Simulation summary

compound & space group & system & theory & remark & result \\
\hline
Sc2SiS & R-3m & temperature: 300, grain: 20, mass of: S, mass: 128.0 & Boltzmann equation in r2SCAN, with S's mass set to 128 & without scattering by electrons; metallic, and in good metals electrons carry most of the heat; the lattice part leaves out scattering by electrons, so may be too high & directionally averaged κ$_L$ at 300 K from the r2SCAN phonon BTE with one element's mass altered 9.18 W/mK; largest principal value of the r2SCAN BTE lattice thermal conductivity tensor at 300 K with the mass of one element artificially altered 9.74 W/mK; lattice thermal conductivity along the least conductive direction at 300 K (BTE, r2SCAN, one element's atomic mass modified) 8.90 W/mK; lattice thermal conductivity anisotropy κ$_{max}$/κ$_{min}$ at 300 K with one element's mass changed (BTE, r2SCAN) 1.09; κ$_{lat}$ (avg., isotopically pure, 300 K, r2SCAN-BTE, mass of one element modified) 9.39 W/mK; a-axis lattice thermal conductivity κ$_{lat}$ at 300 K with mass substitution on one element (r2SCAN, phonon BTE) 8.90 W/mK \\
orthorhombic Cd$_2$ZnSe$_2$S & Cmc2$_1$ & temperature: 300, mass of: Cd, mass: 200.6 & Boltzmann equation in r2SCAN+rVV10, with Cd's mass set to 200.6 & - & directionally averaged κ$_L$ at 300 K from the r2SCAN phonon BTE with one element's mass altered 4.02 W/mK; largest principal value of the r2SCAN BTE lattice thermal conductivity tensor at 300 K with the mass of one element artificially altered 4.33 W/mK; lattice thermal conductivity along the least conductive direction at 300 K (BTE, r2SCAN, one element's atomic mass modified) 3.64 W/mK; lattice thermal conductivity anisotropy κ$_{max}$/κ$_{min}$ at 300 K with one element's mass changed (BTE, r2SCAN) 1.19; κ$_{lat}$ (avg., isotopically pure, 300 K, r2SCAN-BTE, mass of one element modified) 4.10 W/mK; average phonon linewidth-to-frequency ratio at 300 K from the r2SCAN Boltzmann transport equation with the mass of one element modified 1.65 % \\
monoclinic Ag$_2$ZnGeSeS$_3$ & Cm & temperature: 300, mass of: Ag, mass: 63.5 & Boltzmann equation in r2SCAN, with Ag's mass set to 63.5 & - & directionally averaged κ$_L$ at 300 K from the r2SCAN phonon BTE with one element's mass altered 1.02 W/mK; largest principal value of the r2SCAN BTE lattice thermal conductivity tensor at 300 K with the mass of one element artificially altered 1.10 W/mK; lattice thermal conductivity along the least conductive direction at 300 K (BTE, r2SCAN, one element's atomic mass modified) 0.86 W/mK; lattice thermal conductivity anisotropy κ$_{max}$/κ$_{min}$ at 300 K with one element's mass changed (BTE, r2SCAN) 1.28; κ$_{lat}$ (avg., isotopically pure, 300 K, r2SCAN-BTE, mass of one element modified) 1.02 W/mK; average phonon linewidth-to-frequency ratio at 300 K from the r2SCAN Boltzmann transport equation with the mass of one element modified 6.80 % \\
chalcopyrite CuAlSe$_2$ & - & temperature: 300, mass of: Al, mass: 69.7 & Boltzmann equation in r2SCAN, with Al's mass set to 69.7 & - & directionally averaged κ$_L$ at 300 K from the r2SCAN phonon BTE with one element's mass altered 7.09 W/mK; largest principal value of the r2SCAN BTE lattice thermal conductivity tensor at 300 K with the mass of one element artificially altered 7.67 W/mK; lattice thermal conductivity along the least conductive direction at 300 K (BTE, r2SCAN, one element's atomic mass modified) 6.80 W/mK; lattice thermal conductivity anisotropy κ$_{max}$/κ$_{min}$ at 300 K with one element's mass changed (BTE, r2SCAN) 1.13; κ$_{lat}$ (avg., isotopically pure, 300 K, r2SCAN-BTE, mass of one element modified) 7.13 W/mK; average phonon linewidth-to-frequency ratio at 300 K from the r2SCAN Boltzmann transport equation with the mass of one element modified 1.78 % \\
monoclinic Zn$_3$SeS$_2$ & Cc & temperature: 300, mass of: Se, mass: 32.1 & Boltzmann equation in r2SCAN, with Se's mass set to 32.1 & - & directionally averaged κ$_L$ at 300 K from the r2SCAN phonon BTE with one element's mass altered 28.52 W/mK; largest principal value of the r2SCAN BTE lattice thermal conductivity tensor at 300 K with the mass of one element artificially altered 30.11 W/mK; lattice thermal conductivity along the least conductive direction at 300 K (BTE, r2SCAN, one element's atomic mass modified) 27.24 W/mK; lattice thermal conductivity anisotropy κ$_{max}$/κ$_{min}$ at 300 K with one element's mass changed (BTE, r2SCAN) 1.11; κ$_{lat}$ (avg., isotopically pure, 300 K, r2SCAN-BTE, mass of one element modified) 30.96 W/mK; average phonon linewidth-to-frequency ratio at 300 K from the r2SCAN Boltzmann transport equation with the mass of one element modified 1.77 % \\
cubic Ca$_6$HfS$_8$ & Fm$\bar{3}$m & temperature: 300, grain: 20, mass of: S, mass: 16.0 & Boltzmann equation in r2SCAN, with S's mass set to 16 & - & directionally averaged κ$_L$ at 300 K from the r2SCAN phonon BTE with one element's mass altered 5.73 W/mK; largest principal value of the r2SCAN BTE lattice thermal conductivity tensor at 300 K with the mass of one element artificially altered 5.73 W/mK; lattice thermal conductivity along the least conductive direction at 300 K (BTE, r2SCAN, one element's atomic mass modified) 5.73 W/mK; lattice thermal conductivity anisotropy κ$_{max}$/κ$_{min}$ at 300 K with one element's mass changed (BTE, r2SCAN) 1.00; κ$_{lat}$ (avg., isotopically pure, 300 K, r2SCAN-BTE, mass of one element modified) 5.82 W/mK; average phonon linewidth-to-frequency ratio at 300 K from the r2SCAN Boltzmann transport equation with the mass of one element modified 1.32 % \\
orthorhombic Li$_2$GeSe$_3$ & Cmc2$_1$ & temperature: 300, mass of: Se, mass: 127.6 & Boltzmann equation in r2SCAN, with Se's mass set to 127.6 & - & directionally averaged κ$_L$ at 300 K from the r2SCAN phonon BTE with one element's mass altered 2.36 W/mK; largest principal value of the r2SCAN BTE lattice thermal conductivity tensor at 300 K with the mass of one element artificially altered 2.73 W/mK; lattice thermal conductivity along the least conductive direction at 300 K (BTE, r2SCAN, one element's atomic mass modified) 2.02 W/mK; lattice thermal conductivity anisotropy κ$_{max}$/κ$_{min}$ at 300 K with one element's mass changed (BTE, r2SCAN) 1.35; κ$_{lat}$ (avg., isotopically pure, 300 K, r2SCAN-BTE, mass of one element modified) 2.40 W/mK; average phonon linewidth-to-frequency ratio at 300 K from the r2SCAN Boltzmann transport equation with the mass of one element modified 2.70 % \\
Mg2HgTe3 & Imm2 & temperature: 300, mass of: Hg, mass: 112.4 & Boltzmann equation in r2SCAN+rVV10, with Hg's mass set to 112.4 & - & directionally averaged κ$_L$ at 300 K from the r2SCAN phonon BTE with one element's mass altered 2.20 W/mK; largest principal value of the r2SCAN BTE lattice thermal conductivity tensor at 300 K with the mass of one element artificially altered 2.68 W/mK; lattice thermal conductivity along the least conductive direction at 300 K (BTE, r2SCAN, one element's atomic mass modified) 1.94 W/mK; lattice thermal conductivity anisotropy κ$_{max}$/κ$_{min}$ at 300 K with one element's mass changed (BTE, r2SCAN) 1.38; κ$_{lat}$ (avg., isotopically pure, 300 K, r2SCAN-BTE, mass of one element modified) 2.22 W/mK; average phonon linewidth-to-frequency ratio at 300 K from the r2SCAN Boltzmann transport equation with the mass of one element modified 2.68 % \\
monoclinic BiScO$_3$ & C2/c & temperature: 300, mass of: Bi, mass: 138.9 & Boltzmann equation in r2SCAN, with Bi's mass set to 138.9 & - & directionally averaged κ$_L$ at 300 K from the r2SCAN phonon BTE with one element's mass altered 2.56 W/mK; largest principal value of the r2SCAN BTE lattice thermal conductivity tensor at 300 K with the mass of one element artificially altered 2.92 W/mK; lattice thermal conductivity along the least conductive direction at 300 K (BTE, r2SCAN, one element's atomic mass modified) 2.35 W/mK; lattice thermal conductivity anisotropy κ$_{max}$/κ$_{min}$ at 300 K with one element's mass changed (BTE, r2SCAN) 1.24; κ$_{lat}$ (avg., isotopically pure, 300 K, r2SCAN-BTE, mass of one element modified) 2.56 W/mK; average phonon linewidth-to-frequency ratio at 300 K from the r2SCAN Boltzmann transport equation with the mass of one element modified 2.97 % \\
Cu2GeTeS2 & Imm2 & temperature: 300, mass of: Te, mass: 79.0 & Boltzmann equation in r2SCAN, with Te's mass set to 79 & - & directionally averaged κ$_L$ at 300 K from the r2SCAN phonon BTE with one element's mass altered 5.11 W/mK; largest principal value of the r2SCAN BTE lattice thermal conductivity tensor at 300 K with the mass of one element artificially altered 6.18 W/mK; lattice thermal conductivity along the least conductive direction at 300 K (BTE, r2SCAN, one element's atomic mass modified) 4.55 W/mK; lattice thermal conductivity anisotropy κ$_{max}$/κ$_{min}$ at 300 K with one element's mass changed (BTE, r2SCAN) 1.36; κ$_{lat}$ (avg., isotopically pure, 300 K, r2SCAN-BTE, mass of one element modified) 5.15 W/mK; average phonon linewidth-to-frequency ratio at 300 K from the r2SCAN Boltzmann transport equation with the mass of one element modified 2.86 % \\
triclinic Nb$_2$Te$_9$ & P$\bar{1}$ & temperature: 300, mass of: Nb, mass: 180.9 & Boltzmann equation in r2SCAN+rVV10, with Nb's mass set to 180.9 & - & directionally averaged κ$_L$ at 300 K from the r2SCAN phonon BTE with one element's mass altered 0.80 W/mK; largest principal value of the r2SCAN BTE lattice thermal conductivity tensor at 300 K with the mass of one element artificially altered 1.68 W/mK; lattice thermal conductivity along the least conductive direction at 300 K (BTE, r2SCAN, one element's atomic mass modified) 0.27 W/mK; lattice thermal conductivity anisotropy κ$_{max}$/κ$_{min}$ at 300 K with one element's mass changed (BTE, r2SCAN) 6.12; κ$_{lat}$ (avg., isotopically pure, 300 K, r2SCAN-BTE, mass of one element modified) 0.81 W/mK; average phonon linewidth-to-frequency ratio at 300 K from the r2SCAN Boltzmann transport equation with the mass of one element modified 1.99 % \\
LaZnPO & P4/nmm & temperature: 300, mass of: P, mass: 74.9 & Boltzmann equation in r2SCAN, with P's mass set to 74.9 & - & directionally averaged κ$_L$ at 300 K from the r2SCAN phonon BTE with one element's mass altered 7.12 W/mK; largest principal value of the r2SCAN BTE lattice thermal conductivity tensor at 300 K with the mass of one element artificially altered 8.88 W/mK; lattice thermal conductivity along the least conductive direction at 300 K (BTE, r2SCAN, one element's atomic mass modified) 3.61 W/mK; lattice thermal conductivity anisotropy κ$_{max}$/κ$_{min}$ at 300 K with one element's mass changed (BTE, r2SCAN) 2.46; κ$_{lat}$ (avg., isotopically pure, 300 K, r2SCAN-BTE, mass of one element modified) 7.18 W/mK; average phonon linewidth-to-frequency ratio at 300 K from the r2SCAN Boltzmann transport equation with the mass of one element modified 1.73 % \\
monoclinic Mg$_2$ZnTe$_3$ & Cc & temperature: 300, mass of: Zn, mass: 24.3 & Boltzmann equation in r2SCAN, with Zn's mass set to 24.3 & - & directionally averaged κ$_L$ at 300 K from the r2SCAN phonon BTE with one element's mass altered 12.46 W/mK; largest principal value of the r2SCAN BTE lattice thermal conductivity tensor at 300 K with the mass of one element artificially altered 13.42 W/mK; lattice thermal conductivity along the least conductive direction at 300 K (BTE, r2SCAN, one element's atomic mass modified) 11.45 W/mK; lattice thermal conductivity anisotropy κ$_{max}$/κ$_{min}$ at 300 K with one element's mass changed (BTE, r2SCAN) 1.17; κ$_{lat}$ (avg., isotopically pure, 300 K, r2SCAN-BTE, mass of one element modified) 13.02 W/mK; average phonon linewidth-to-frequency ratio at 300 K from the r2SCAN Boltzmann transport equation with the mass of one element modified 0.83 % \\
monoclinic MgZn$_2$Te$_3$ & Cc & temperature: 300, mass of: Zn, mass: 112.4 & Boltzmann equation in r2SCAN+rVV10, with Zn's mass set to 112.4 & - & directionally averaged κ$_L$ at 300 K from the r2SCAN phonon BTE with one element's mass altered 6.34 W/mK; largest principal value of the r2SCAN BTE lattice thermal conductivity tensor at 300 K with the mass of one element artificially altered 6.73 W/mK; lattice thermal conductivity along the least conductive direction at 300 K (BTE, r2SCAN, one element's atomic mass modified) 5.83 W/mK; lattice thermal conductivity anisotropy κ$_{max}$/κ$_{min}$ at 300 K with one element's mass changed (BTE, r2SCAN) 1.15; κ$_{lat}$ (avg., isotopically pure, 300 K, r2SCAN-BTE, mass of one element modified) 6.50 W/mK; average phonon linewidth-to-frequency ratio at 300 K from the r2SCAN Boltzmann transport equation with the mass of one element modified 1.08 % \\
double perovskite Sr$_2$ZnUO$_6$ & - & temperature: 300, mass of: U, mass: 183.8 & Boltzmann equation in r2SCAN, with U's mass set to 183.8 & - & directionally averaged κ$_L$ at 300 K from the r2SCAN phonon BTE with one element's mass altered 2.64 W/mK; largest principal value of the r2SCAN BTE lattice thermal conductivity tensor at 300 K with the mass of one element artificially altered 2.84 W/mK; lattice thermal conductivity along the least conductive direction at 300 K (BTE, r2SCAN, one element's atomic mass modified) 2.44 W/mK; lattice thermal conductivity anisotropy κ$_{max}$/κ$_{min}$ at 300 K with one element's mass changed (BTE, r2SCAN) 1.16; κ$_{lat}$ (avg., isotopically pure, 300 K, r2SCAN-BTE, mass of one element modified) 2.64 W/mK; average phonon linewidth-to-frequency ratio at 300 K from the r2SCAN Boltzmann transport equation with the mass of one element modified 4.31 % \\
chalcopyrite CuAlS2 & I-42d & temperature: 300, mass of: Cu, mass: 30.4 & Boltzmann equation in r2SCAN, with Cu's mass set to 30.4 & - & directionally averaged κ$_L$ at 300 K from the r2SCAN phonon BTE with one element's mass altered 11.54 W/mK; largest principal value of the r2SCAN BTE lattice thermal conductivity tensor at 300 K with the mass of one element artificially altered 11.89 W/mK; lattice thermal conductivity along the least conductive direction at 300 K (BTE, r2SCAN, one element's atomic mass modified) 11.36 W/mK; lattice thermal conductivity anisotropy κ$_{max}$/κ$_{min}$ at 300 K with one element's mass changed (BTE, r2SCAN) 1.05; κ$_{lat}$ (avg., isotopically pure, 300 K, r2SCAN-BTE, mass of one element modified) 11.57 W/mK; average phonon linewidth-to-frequency ratio at 300 K from the r2SCAN Boltzmann transport equation with the mass of one element modified 1.95 % \\
antifluorite Mg$_2$Ge & Fm$\bar{3}$m & temperature: 300, grain: 50, mass of: Ge, mass: 300.0 & Boltzmann equation in r2SCAN, with Ge's mass set to 300 & - & directionally averaged κ$_L$ at 300 K from the r2SCAN phonon BTE with one element's mass altered 7.25 W/mK; largest principal value of the r2SCAN BTE lattice thermal conductivity tensor at 300 K with the mass of one element artificially altered 7.25 W/mK; lattice thermal conductivity along the least conductive direction at 300 K (BTE, r2SCAN, one element's atomic mass modified) 7.25 W/mK; lattice thermal conductivity anisotropy κ$_{max}$/κ$_{min}$ at 300 K with one element's mass changed (BTE, r2SCAN) 1.00; κ$_{lat}$ (avg., isotopically pure, 300 K, r2SCAN-BTE, mass of one element modified) 7.88 W/mK; average phonon linewidth-to-frequency ratio at 300 K from the r2SCAN Boltzmann transport equation with the mass of one element modified 1.55 % \\
orthorhombic Zr$_3$AuS & Cmcm & temperature: 300, mass of: S, mass: 1.0 & Boltzmann equation in r2SCAN, with S's mass set to 1 & without scattering by electrons; metallic, and in good metals electrons carry most of the heat; the lattice part leaves out scattering by electrons, so may be too high & directionally averaged κ$_L$ at 300 K from the r2SCAN phonon BTE with one element's mass altered 2.68 W/mK; largest principal value of the r2SCAN BTE lattice thermal conductivity tensor at 300 K with the mass of one element artificially altered 3.18 W/mK; lattice thermal conductivity along the least conductive direction at 300 K (BTE, r2SCAN, one element's atomic mass modified) 1.96 W/mK; lattice thermal conductivity anisotropy κ$_{max}$/κ$_{min}$ at 300 K with one element's mass changed (BTE, r2SCAN) 1.62; κ$_{lat}$ (avg., isotopically pure, 300 K, r2SCAN-BTE, mass of one element modified) 2.73 W/mK; a-axis lattice thermal conductivity κ$_{lat}$ at 300 K with mass substitution on one element (r2SCAN, phonon BTE) 2.91 W/mK \\
rhombohedral CaGa$_{10}$O$_{16}$ & R3m & temperature: 300, grain: 20, mass of: Ca, mass: 24.3 & Boltzmann equation in r2SCAN, with Ca's mass set to 24.3 & - & directionally averaged κ$_L$ at 300 K from the r2SCAN phonon BTE with one element's mass altered 4.73 W/mK; largest principal value of the r2SCAN BTE lattice thermal conductivity tensor at 300 K with the mass of one element artificially altered 5.87 W/mK; lattice thermal conductivity along the least conductive direction at 300 K (BTE, r2SCAN, one element's atomic mass modified) 4.16 W/mK; lattice thermal conductivity anisotropy κ$_{max}$/κ$_{min}$ at 300 K with one element's mass changed (BTE, r2SCAN) 1.41; κ$_{lat}$ (avg., isotopically pure, 300 K, r2SCAN-BTE, mass of one element modified) 4.74 W/mK; average phonon linewidth-to-frequency ratio at 300 K from the r2SCAN Boltzmann transport equation with the mass of one element modified 2.71 % \\
rhombohedral CaTi(BO$_3$)$_2$ & R$\bar{3}$ & temperature: 300, mass of: Ca, mass: 137.3 & Boltzmann equation in r2SCAN, with Ca's mass set to 137.3 & - & directionally averaged κ$_L$ at 300 K from the r2SCAN phonon BTE with one element's mass altered 6.86 W/mK; largest principal value of the r2SCAN BTE lattice thermal conductivity tensor at 300 K with the mass of one element artificially altered 7.78 W/mK; lattice thermal conductivity along the least conductive direction at 300 K (BTE, r2SCAN, one element's atomic mass modified) 5.03 W/mK; lattice thermal conductivity anisotropy κ$_{max}$/κ$_{min}$ at 300 K with one element's mass changed (BTE, r2SCAN) 1.55; κ$_{lat}$ (avg., isotopically pure, 300 K, r2SCAN-BTE, mass of one element modified) 7.00 W/mK; average phonon linewidth-to-frequency ratio at 300 K from the r2SCAN Boltzmann transport equation with the mass of one element modified 1.68 % \\
rhombohedral Ca$_2$TeS & R3m & temperature: 300, grain: 20, mass of: S, mass: 79.0 & Boltzmann equation in r2SCAN+rVV10, with S's mass set to 79 & - & directionally averaged κ$_L$ at 300 K from the r2SCAN phonon BTE with one element's mass altered 2.33 W/mK; largest principal value of the r2SCAN BTE lattice thermal conductivity tensor at 300 K with the mass of one element artificially altered 2.85 W/mK; lattice thermal conductivity along the least conductive direction at 300 K (BTE, r2SCAN, one element's atomic mass modified) 1.30 W/mK; lattice thermal conductivity anisotropy κ$_{max}$/κ$_{min}$ at 300 K with one element's mass changed (BTE, r2SCAN) 2.20; κ$_{lat}$ (avg., isotopically pure, 300 K, r2SCAN-BTE, mass of one element modified) 2.35 W/mK; average phonon linewidth-to-frequency ratio at 300 K from the r2SCAN Boltzmann transport equation with the mass of one element modified 2.28 % \\
PtSi3P2 & P1 & temperature: 300, grain: 20, mass of: Pt, mass: 28.1 & Boltzmann equation in r2SCAN, with Pt's mass set to 28.1 & - & directionally averaged κ$_L$ at 300 K from the r2SCAN phonon BTE with one element's mass altered 48.44 W/mK; largest principal value of the r2SCAN BTE lattice thermal conductivity tensor at 300 K with the mass of one element artificially altered 51.89 W/mK; lattice thermal conductivity along the least conductive direction at 300 K (BTE, r2SCAN, one element's atomic mass modified) 45.52 W/mK; lattice thermal conductivity anisotropy κ$_{max}$/κ$_{min}$ at 300 K with one element's mass changed (BTE, r2SCAN) 1.14; κ$_{lat}$ (avg., isotopically pure, 300 K, r2SCAN-BTE, mass of one element modified) 49.29 W/mK; average phonon linewidth-to-frequency ratio at 300 K from the r2SCAN Boltzmann transport equation with the mass of one element modified 0.25 % \\
MgZnSe2 & P-4m2 & temperature: 300, mass of: Mg, mass: 65.4 & Boltzmann equation in r2SCAN+rVV10, with Mg's mass set to 65.4 & - & directionally averaged κ$_L$ at 300 K from the r2SCAN phonon BTE with one element's mass altered 14.32 W/mK; largest principal value of the r2SCAN BTE lattice thermal conductivity tensor at 300 K with the mass of one element artificially altered 14.84 W/mK; lattice thermal conductivity along the least conductive direction at 300 K (BTE, r2SCAN, one element's atomic mass modified) 13.29 W/mK; lattice thermal conductivity anisotropy κ$_{max}$/κ$_{min}$ at 300 K with one element's mass changed (BTE, r2SCAN) 1.12; κ$_{lat}$ (avg., isotopically pure, 300 K, r2SCAN-BTE, mass of one element modified) 15.03 W/mK; average phonon linewidth-to-frequency ratio at 300 K from the r2SCAN Boltzmann transport equation with the mass of one element modified 0.97 % \\
hexagonal YInO$_3$ & P6$_3$cm & temperature: 300, mass of: In, mass: 45.0 & Boltzmann equation in r2SCAN, with In's mass set to 45 & - & directionally averaged κ$_L$ at 300 K from the r2SCAN phonon BTE with one element's mass altered 11.78 W/mK; largest principal value of the r2SCAN BTE lattice thermal conductivity tensor at 300 K with the mass of one element artificially altered 12.20 W/mK; lattice thermal conductivity along the least conductive direction at 300 K (BTE, r2SCAN, one element's atomic mass modified) 11.57 W/mK; lattice thermal conductivity anisotropy κ$_{max}$/κ$_{min}$ at 300 K with one element's mass changed (BTE, r2SCAN) 1.05; κ$_{lat}$ (avg., isotopically pure, 300 K, r2SCAN-BTE, mass of one element modified) 11.83 W/mK; average phonon linewidth-to-frequency ratio at 300 K from the r2SCAN Boltzmann transport equation with the mass of one element modified 1.63 % \\
tetragonal AgInSnSe$_4$ & I$\bar{4}$ & temperature: 300, grain: 20, mass of: Ag, mass: 63.5 & Boltzmann equation in r2SCAN+rVV10, with Ag's mass set to 63.5 & - & directionally averaged κ$_L$ at 300 K from the r2SCAN phonon BTE with one element's mass altered 2.01 W/mK; largest principal value of the r2SCAN BTE lattice thermal conductivity tensor at 300 K with the mass of one element artificially altered 2.52 W/mK; lattice thermal conductivity along the least conductive direction at 300 K (BTE, r2SCAN, one element's atomic mass modified) 1.75 W/mK; lattice thermal conductivity anisotropy κ$_{max}$/κ$_{min}$ at 300 K with one element's mass changed (BTE, r2SCAN) 1.43; κ$_{lat}$ (avg., isotopically pure, 300 K, r2SCAN-BTE, mass of one element modified) 2.02 W/mK; average phonon linewidth-to-frequency ratio at 300 K from the r2SCAN Boltzmann transport equation with the mass of one element modified 1.87 % \\
tetragonal CuHg$_2$AlTe$_4$ & I$\bar{4}$2m & temperature: 300, grain: 20, mass of: Hg, mass: 65.4 & Boltzmann equation in r2SCAN, with Hg's mass set to 65.4 & - & directionally averaged κ$_L$ at 300 K from the r2SCAN phonon BTE with one element's mass altered 2.19 W/mK; largest principal value of the r2SCAN BTE lattice thermal conductivity tensor at 300 K with the mass of one element artificially altered 2.41 W/mK; lattice thermal conductivity along the least conductive direction at 300 K (BTE, r2SCAN, one element's atomic mass modified) 1.74 W/mK; lattice thermal conductivity anisotropy κ$_{max}$/κ$_{min}$ at 300 K with one element's mass changed (BTE, r2SCAN) 1.38; κ$_{lat}$ (avg., isotopically pure, 300 K, r2SCAN-BTE, mass of one element modified) 2.20 W/mK; average phonon linewidth-to-frequency ratio at 300 K from the r2SCAN Boltzmann transport equation with the mass of one element modified 3.23 % \\
triclinic Al$_2$Sn$_4$O$_{10}$(O$_2$) & P$\bar{1}$ & temperature: 300, grain: 20, mass of: Sn, mass: 28.1 & Boltzmann equation in r2SCAN+rVV10, with Sn's mass set to 28.1 & - & directionally averaged κ$_L$ at 300 K from the r2SCAN phonon BTE with one element's mass altered 4.08 W/mK; largest principal value of the r2SCAN BTE lattice thermal conductivity tensor at 300 K with the mass of one element artificially altered 4.97 W/mK; lattice thermal conductivity along the least conductive direction at 300 K (BTE, r2SCAN, one element's atomic mass modified) 3.28 W/mK; lattice thermal conductivity anisotropy κ$_{max}$/κ$_{min}$ at 300 K with one element's mass changed (BTE, r2SCAN) 1.52; κ$_{lat}$ (avg., isotopically pure, 300 K, r2SCAN-BTE, mass of one element modified) 4.09 W/mK; average phonon linewidth-to-frequency ratio at 300 K from the r2SCAN Boltzmann transport equation with the mass of one element modified 2.39 % \\
trigonal Cd$_4$Ta$_2$O$_9$ & P$\bar{3}$c1 & temperature: 300, mass of: Cd, mass: 65.4 & Boltzmann equation in r2SCAN, with Cd's mass set to 65.4 & - & directionally averaged κ$_L$ at 300 K from the r2SCAN phonon BTE with one element's mass altered 3.93 W/mK; largest principal value of the r2SCAN BTE lattice thermal conductivity tensor at 300 K with the mass of one element artificially altered 4.14 W/mK; lattice thermal conductivity along the least conductive direction at 300 K (BTE, r2SCAN, one element's atomic mass modified) 3.83 W/mK; lattice thermal conductivity anisotropy κ$_{max}$/κ$_{min}$ at 300 K with one element's mass changed (BTE, r2SCAN) 1.08; κ$_{lat}$ (avg., isotopically pure, 300 K, r2SCAN-BTE, mass of one element modified) 3.98 W/mK; average phonon linewidth-to-frequency ratio at 300 K from the r2SCAN Boltzmann transport equation with the mass of one element modified 3.27 % \\
tetragonal Mg$_2$SeS & P$\bar{4}$m2 & temperature: 300, mass of: Mg, mass: 65.4 & Boltzmann equation in r2SCAN, with Mg's mass set to 65.4 & - & directionally averaged κ$_L$ at 300 K from the r2SCAN phonon BTE with one element's mass altered 15.50 W/mK; largest principal value of the r2SCAN BTE lattice thermal conductivity tensor at 300 K with the mass of one element artificially altered 16.40 W/mK; lattice thermal conductivity along the least conductive direction at 300 K (BTE, r2SCAN, one element's atomic mass modified) 13.71 W/mK; lattice thermal conductivity anisotropy κ$_{max}$/κ$_{min}$ at 300 K with one element's mass changed (BTE, r2SCAN) 1.20; κ$_{lat}$ (avg., isotopically pure, 300 K, r2SCAN-BTE, mass of one element modified) 16.46 W/mK; average phonon linewidth-to-frequency ratio at 300 K from the r2SCAN Boltzmann transport equation with the mass of one element modified 1.02 % \\
rhombohedral Ba$_3$Cr$_2$Se$_6$ & R$\bar{3}$c & temperature: 300, mass of: Ba, mass: 226.0 & Boltzmann equation in r2SCAN, with Ba's mass set to 226 & without scattering by spins & directionally averaged κ$_L$ at 300 K from the r2SCAN phonon BTE with one element's mass altered 1.12 W/mK; largest principal value of the r2SCAN BTE lattice thermal conductivity tensor at 300 K with the mass of one element artificially altered 1.40 W/mK; lattice thermal conductivity along the least conductive direction at 300 K (BTE, r2SCAN, one element's atomic mass modified) 0.98 W/mK; lattice thermal conductivity anisotropy κ$_{max}$/κ$_{min}$ at 300 K with one element's mass changed (BTE, r2SCAN) 1.43; κ$_{lat}$ (avg., isotopically pure, 300 K, r2SCAN-BTE, mass of one element modified) 1.13 W/mK; a-axis lattice thermal conductivity κ$_{lat}$ at 300 K with mass substitution on one element (r2SCAN, phonon BTE) 0.98 W/mK \\
orthorhombic MgZnO$_2$ & Pna2$_1$ & temperature: 300, mass of: Mg, mass: 65.4 & Boltzmann equation in r2SCAN, with Mg's mass set to 65.4 & - & directionally averaged κ$_L$ at 300 K from the r2SCAN phonon BTE with one element's mass altered 42.02 W/mK; largest principal value of the r2SCAN BTE lattice thermal conductivity tensor at 300 K with the mass of one element artificially altered 44.88 W/mK; lattice thermal conductivity along the least conductive direction at 300 K (BTE, r2SCAN, one element's atomic mass modified) 40.03 W/mK; lattice thermal conductivity anisotropy κ$_{max}$/κ$_{min}$ at 300 K with one element's mass changed (BTE, r2SCAN) 1.12; κ$_{lat}$ (avg., isotopically pure, 300 K, r2SCAN-BTE, mass of one element modified) 47.46 W/mK; average phonon linewidth-to-frequency ratio at 300 K from the r2SCAN Boltzmann transport equation with the mass of one element modified 0.72 % \\
tetragonal MgBeTe$_2$ & I$\bar{4}$2d & temperature: 300, mass of: Be, mass: 63.5 & Boltzmann equation in r2SCAN+rVV10, with Be's mass set to 63.5 & - & directionally averaged κ$_L$ at 300 K from the r2SCAN phonon BTE with one element's mass altered 13.20 W/mK; largest principal value of the r2SCAN BTE lattice thermal conductivity tensor at 300 K with the mass of one element artificially altered 13.24 W/mK; lattice thermal conductivity along the least conductive direction at 300 K (BTE, r2SCAN, one element's atomic mass modified) 13.10 W/mK; lattice thermal conductivity anisotropy κ$_{max}$/κ$_{min}$ at 300 K with one element's mass changed (BTE, r2SCAN) 1.01; κ$_{lat}$ (avg., isotopically pure, 300 K, r2SCAN-BTE, mass of one element modified) 13.69 W/mK; average phonon linewidth-to-frequency ratio at 300 K from the r2SCAN Boltzmann transport equation with the mass of one element modified 0.63 % \\